{"formula": "HfSnSe4", "sg": "P-3m1", "xc": "PBE+D3(BJ)", "average volume per atom [Å³ per atom]": 25}
{"formula": "VWO5", "sg": "Pmn2_1", "case": "ferromagnetic", "xc": "PBEsol", "enthalpy of formation [eV/atom]": -2.3}
{"formula": "SnGeO4", "sg": "Imm2", "xc": "MACE-MPA-0 (machine-learned potential)", "average volume per atom [Å³ per atom]": 11}
{"formula": "Au2Ge2Te5", "sg": "P-3m1", "xc": "PBE+SOC", "remark": "doubtful", "density of electronic states g(E) within roughly 0.2 eV on either side of the Fermi level [states/eV per atom]": 0.442}